DFT results

r2SCAN meta-GGA run on La3Os2O10 [C2/m] finished: shear modulus = 57.3 GPa, Young's modulus = 150 GPa, Poisson ratio = 0.31, density = 8.04 g/cm³, hydrostatic bulk modulus = 126 GPa, universal anisotropy index = 0.87
r2SCAN+rVV10 run on HgCd2Se3 [Cc] finished: shear modulus = 13.8 GPa, Young's modulus = 38.1 GPa, Poisson ratio = 0.38, density = 6.41 g/cm³, hydrostatic bulk modulus = 53.8 GPa, universal anisotropy index = 1.4
r2SCAN meta-GGA run on Zn4B6O12S [I-43m] finished: shear modulus = 90.8 GPa, Young's modulus = 235 GPa, Poisson ratio = 0.30, density = 4.13 g/cm³, hydrostatic bulk modulus = 192 GPa, universal anisotropy index = 0.06
r2SCAN+rVV10 run on hexagonal Rb3Sb [P63/mmc] finished: shear modulus = 6.0 GPa, Young's modulus = 15.4 GPa, Poisson ratio = 0.29, density = 3.28 g/cm³, hydrostatic bulk modulus = 12.0 GPa, universal anisotropy index = 0.90; vs expt.: Rb3Sb (cubic): density = 3.64 g/cm³ (X-ray density)
r2SCAN meta-GGA run on MgPtAgZn [F-43m] finished: shear modulus = 31.8 GPa, Young's modulus = 87.8 GPa, Poisson ratio = 0.38, density = 10.5 g/cm³, hydrostatic bulk modulus = 123 GPa, universal anisotropy index = 7.5
r2SCAN meta-GGA run on CaZn2(AsO4)2 [P-1] finished: shear modulus = 27.2 GPa, Young's modulus = 70.8 GPa, Poisson ratio = 0.30, density = 4.22 g/cm³, hydrostatic bulk modulus = 57.0 GPa, universal anisotropy index = 0.91
r2SCAN meta-GGA run on AuSc3O6 [P-1] finished: shear modulus = 80.5 GPa, Young's modulus = 210 GPa, Poisson ratio = 0.31, density = 6.20 g/cm³, hydrostatic bulk modulus = 174 GPa, universal anisotropy index = 0.76
r2SCAN meta-GGA run on Na6MnS4 [P63mc] finished: shear modulus = 14.6 GPa, Young's modulus = 38.2 GPa, Poisson ratio = 0.31, density = 2.22 g/cm³, hydrostatic bulk modulus = 33.0 GPa, universal anisotropy index = 0.11
r2SCAN meta-GGA run on TaAgAu2 [P4/mmm] finished: shear modulus = 45.8 GPa, Young's modulus = 125 GPa, Poisson ratio = 0.37, density = 16.3 g/cm³, hydrostatic bulk modulus = 156 GPa, universal anisotropy index = 0.76
r2SCAN meta-GGA run on NH4Ge3O4(BO4) [P-1] finished: shear modulus = 23.5 GPa, Young's modulus = 61.4 GPa, Poisson ratio = 0.31, density = 3.44 g/cm³, hydrostatic bulk modulus = 46.2 GPa, universal anisotropy index = 3.5
r2SCAN meta-GGA run on Gd6Zn23 [Fm-3m] finished: shear modulus = 45.0 GPa, Young's modulus = 114 GPa, Poisson ratio = 0.27, density = 8.08 g/cm³, hydrostatic bulk modulus = 81.0 GPa, universal anisotropy index = 0.25
r2SCAN meta-GGA run on TiAu [P4/mmm] finished: shear modulus = 57.9 GPa, Young's modulus = 154 GPa, Poisson ratio = 0.33, density = 12 g/cm³, hydrostatic bulk modulus = 150 GPa, universal anisotropy index = 0.88
r2SCAN+rVV10 run on CsDyCdTe3 [Cmcm] finished: shear modulus = 14.7 GPa, Young's modulus = 36.2 GPa, Poisson ratio = 0.23, density = 5.95 g/cm³, hydrostatic bulk modulus = 20.9 GPa, universal anisotropy index = 0.94; vs expt.: density = 5.956 g/cm³ (orthorhombic, calculated from X-ray cell)
r2SCAN meta-GGA run on Ni2Pt3 [R-3m] finished: shear modulus = 95.0 GPa, Young's modulus = 251 GPa, Poisson ratio = 0.32, density = 16.9 g/cm³, hydrostatic bulk modulus = 230 GPa, universal anisotropy index = 0.57
r2SCAN meta-GGA run on CuSnF6 [P-1] finished: shear modulus = 23.1 GPa, Young's modulus = 54.2 GPa, Poisson ratio = 0.17, density = 4.68 g/cm³, hydrostatic bulk modulus = 22.8 GPa, universal anisotropy index = 3.1
r2SCAN meta-GGA run on MnPt2Cu [P4/mmm] finished: shear modulus = 71.0 GPa, Young's modulus = 190 GPa, Poisson ratio = 0.34, density = 15 g/cm³, hydrostatic bulk modulus = 194 GPa, universal anisotropy index = 1.3
r2SCAN meta-GGA run on ordered LaIn0.5Ga0.5O3 [P21/c] finished: shear modulus = 71.7 GPa, Young's modulus = 188 GPa, Poisson ratio = 0.31, density = 7.15 g/cm³, hydrostatic bulk modulus = 168 GPa, universal anisotropy index = 0.17
r2SCAN meta-GGA run on RbHS2O7 [P21/c] finished: shear modulus = 6.9 GPa, Young's modulus = 17.8 GPa, Poisson ratio = 0.29, density = 2.66 g/cm³, hydrostatic bulk modulus = 13.5 GPa, universal anisotropy index = 1.0
r2SCAN meta-GGA run on Ba2PdTiO6 [Fm-3m] finished: shear modulus = 101 GPa, Young's modulus = 253 GPa, Poisson ratio = 0.25, density = 6.80 g/cm³, hydrostatic bulk modulus = 170 GPa, universal anisotropy index = 0.02
r2SCAN meta-GGA run on MgAg9In2 [P4/mmm] finished: shear modulus = 24.7 GPa, Young's modulus = 68.0 GPa, Poisson ratio = 0.38, density = 9.39 g/cm³, hydrostatic bulk modulus = 91.2 GPa, universal anisotropy index = 3.4
r2SCAN meta-GGA run on CuAgZn5 [P4/mmm] finished: shear modulus = 36.4 GPa, Young's modulus = 97.1 GPa, Poisson ratio = 0.33, density = 7.88 g/cm³, hydrostatic bulk modulus = 97.2 GPa, universal anisotropy index = 1.6
r2SCAN meta-GGA run on double perovskite Ba2YReO6 finished: shear modulus = 68.1 GPa, Young's modulus = 178 GPa, Poisson ratio = 0.31, density = 7.28 g/cm³, hydrostatic bulk modulus = 154 GPa, universal anisotropy index = 0.08
r2SCAN+rVV10 run on C7H13EuN2O12 [P-1] finished: shear modulus = 11.0 GPa, Young's modulus = 29.7 GPa, Poisson ratio = 0.35, density = 2.47 g/cm³, hydrostatic bulk modulus = 28.1 GPa, universal anisotropy index = 9.0
r2SCAN meta-GGA run on Cs2In3 [I4/mmm] finished: shear modulus = 12.0 GPa, Young's modulus = 29.2 GPa, Poisson ratio = 0.22, density = 4.97 g/cm³, hydrostatic bulk modulus = 17.2 GPa, universal anisotropy index = 0.76
r2SCAN+rVV10 run on Ba8Pd3Au [R-3m] finished: shear modulus = 6.4 GPa, Young's modulus = 16.7 GPa, Poisson ratio = 0.30, density = 4.98 g/cm³, hydrostatic bulk modulus = 12.7 GPa, universal anisotropy index = 0.70
r2SCAN meta-GGA run on ordered LaRh2Ge0.5Si1.5 [P-4m2] finished: shear modulus = 58.1 GPa, Young's modulus = 154 GPa, Poisson ratio = 0.33, density = 7.90 g/cm³, hydrostatic bulk modulus = 150 GPa, universal anisotropy index = 0.09
r2SCAN meta-GGA run on Sc6Ge2Se3S [C2/m] finished: shear modulus = 57.3 GPa, Young's modulus = 141 GPa, Poisson ratio = 0.23, density = 4.67 g/cm³, hydrostatic bulk modulus = 85.5 GPa, universal anisotropy index = 0.42
r2SCAN+rVV10 run on Ba4Pd [I4/mmm] finished: shear modulus = 7.9 GPa, Young's modulus = 19.3 GPa, Poisson ratio = 0.23, density = 4.10 g/cm³, hydrostatic bulk modulus = 11.2 GPa, universal anisotropy index = 0.29
r2SCAN meta-GGA run on Ta3W2Mo3 [Immm] finished: shear modulus = 113 GPa, Young's modulus = 296 GPa, Poisson ratio = 0.31, density = 15.1 g/cm³, hydrostatic bulk modulus = 260 GPa, universal anisotropy index = 0.24
r2SCAN meta-GGA run on Mg6Rh2Ir [P-3m1] finished: shear modulus = 46.3 GPa, Young's modulus = 118 GPa, Poisson ratio = 0.28, density = 6.08 g/cm³, hydrostatic bulk modulus = 87.9 GPa, universal anisotropy index = 0.70
r2SCAN meta-GGA run on BaLaPd2Zn2 [P-3m1] finished: shear modulus = 10.9 GPa, Young's modulus = 30.6 GPa, Poisson ratio = 0.41, density = 6.97 g/cm³, hydrostatic bulk modulus = 55.2 GPa, universal anisotropy index = 1.4
r2SCAN meta-GGA run on Y4CS2 [Cmmm] finished: shear modulus = 54.8 GPa, Young's modulus = 135 GPa, Poisson ratio = 0.23, density = 4.51 g/cm³, hydrostatic bulk modulus = 82.0 GPa, universal anisotropy index = 0.35